| Crystal | Case | Functional | Remark | ²⁹Si isotropic hyperfine coupling constant [MHz] | ²⁹Si dipolar hyperfine coupling T (A∥ = a_iso + 2T) [MHz] |
|---|---|---|---|---|---|
| diamond cubic silicon | Sb–vacancy pair (E center) (Sb_Si–V_Si), charge 0, spin 1/2, about Cs symmetry, nucleus: Si with 4 Si at 2.36 Å, 3.83 Å from the atom with the most spin | r2SCAN on HSE06 geometries | the ground state is unsure; the isotropic part lacks core polarization | -29.7 | -4.94 |